When AlFI2 on Al/Ni-terminated NiAl(110) is calculated with rev-vdW-DF2 (remark: a bond is so stretched that an adsorbate may be little more than its pieces; some starts fell apart, so it may be short-lived), the Al-I bond length within the adsorbate is 2.49 Å.